According to DFT-HSE06, rock-salt germanium(II) selenide (Fm-3m) has a formation energy per atom of -0.15 eV per atom. Measurements on GeSe (Pnma) find a formation enthalpy of -50.3 kJ/mol (298.15 K).
At the DFT (LDA) level, WTaSi<sub>2</sub> (P-6m2) shows a formation energy per atom of -0.23 eV per atom.
At the DFT-r2SCAN level, Fr<sub>2</sub>Rb<sub>2</sub>CuAg<sub>3</sub>Te<sub>4</sub> (Cm) shows a formation energy per atom of -0.72 eV per atom.
According to r²SCAN+SOC, Zr<sub>2</sub>Au (C2/m) (remark: doubtful: it includes the strain energy of another functional's geometry) has a formation energy per atom of -0.49 eV per atom.